DFT results

r2SCAN+rVV10 run on Ru(0001) (clean surface), bis(ethylcyclopentadienyl)ruthenium adsorbed on a full inhibitor layer of thiophene (bound by thiophene → C4H4S*; 2.5 per nm²), less one molecule per cell,, 1.57 nm² cell finished: shortest adsorbate–surface H–Ru distance (H of the adsorbate, Ru of the surface) = 2.83 Å, z(Ru, precursor) − z(top heavy atom, undisturbed layer) = 3.0 Å, net Bader charge of the adsorbed molecule = -0.06 e